DFT results

Q: What does r²SCAN+rVV10 give for C16H12BrClO2S in P-1?
A: The electron mass (along a) is 1.3 m_e and the electron mass (at 6° from [01−1]) is 23 m_e.

Task: estimate the r²SCAN+U result for CoCs2O3 in Cmce.
Answer: electron mass (along a) 4.8 m_e

Task: estimate the r²SCAN+U result for Fe8O9 in P-1.
Answer: electron mass (along a) 13 m_e

Task: estimate the r²SCAN+rVV10 result for C14H13N3O6 in P21.
Answer: electron mass (along b) 10 m_e and electron mass (along a) 24 m_e

Q: What does r²SCAN+rVV10 give for Ca3TeSe2 in P-3m1?
A: The electron mass (in the ab plane) is 0.39 m_e and the electron mass (along c) is 0.40 m_e.

Task: estimate the r²SCAN+U result for TiLaSi2O7 in C2.
Answer: electron mass (at 14° from c) 11 m_e, electron mass (at 14° from the normal to the bc plane) 15 m_e and electron mass (along b) 24 m_e

Q: What does r2SCAN give for Yb2Cu(SO4)2(TeO3)2 in P-1?
A: The electron mass (at 6° from [10−1]) is 26 m_e and the electron mass (at 12° from [1−10]) is 48 m_e.

Task: estimate the r²SCAN+rVV10 result for VTlK2Se4 in I-42m.
Answer: electron mass (in the ab plane) 1.7 m_e and electron mass (along c) 1.1 m_e

Task: estimate the r²SCAN+rVV10 result for Tm2LaCs3Te6 in C2/m.
Answer: electron mass (at 3° from the normal to the ab plane) 0.60 m_e and electron mass (across that direction) 0.45 m_e

Q: What does r2SCAN give for PbCsAsO4 in P21/m?
A: The electron mass (at 2° from a) is 0.51 m_e, the electron mass (along b) is 0.83 m_e and the electron mass (at 2° from the normal to the ab plane) is 3.2 m_e.

Task: estimate the r2SCAN result for β-iron tetraphosphide.
Answer: electron mass (at 5° from the normal to the bc plane) 0.77 m_e, electron mass (along b) 1.0 m_e and electron mass (at 5° from c) 1.2 m_e

Q: What does r2SCAN give for Gd3ZnAlS7 in P63?
A: The electron mass (in the ab plane) is 44 m_e and the electron mass (along c) is 17 m_e.